DFT results

We ran r2SCAN meta-GGA on a Si dangling bond back-bonded to three O atoms near the SiO2/Si(110) interface (4.3 Å into the amorphous SiO2 from interface 2, total charge 0, reaction: Si• + H2O → Si-OH + H) (remark: one path at one site in one model; an end point may not be fully relaxed; the path dips below its end; not checked against measurements) and found that its energy of the final state with respect to the neutral dangling bond plus free H2O is -0.59 eV. When a Ga dangling bond (backed by three N) near the interface of SiO2 on the polar faces of Al0.25Ga0.75N (0.6 Å into the Al0.25Ga0.75N from interface 1, the metal face, (0001), of Al0.25Ga0.75N against SiO2, total charge 0, reaction: among the atoms of Ga• + H2O, a step that breaks Ga-O and O-H and forms Al-O, Ga-H, Ga-O and Ga-O) is calculated with HISS (remark: one path at one site in one model; an end point may not be fully relaxed; may include a change elsewhere in the stack; the end is hardly a minimum; the products have a lower arrangement; not checked against measurements), the energy of the final state with respect to the neutral dangling bond plus free H2O is 0.41 eV. When a threefold-coordinated As with a dangling bond (bonded to three Ga) near the HfO2/GaAs(110) interface (1.2 Å into the GaAs from interface 2, the lower (110) face of GaAs against HfO2, total charge 0, reaction: As• + H2O → As-OH + H) is calculated with r2SCAN meta-GGA (remark: one path at one site in one model; the released atom ends up bonded, not free; an end point may not be fully relaxed; the end is hardly a minimum; not checked against measurements), the energy of the final state with respect to the neutral dangling bond plus free H2O is 1.37 eV.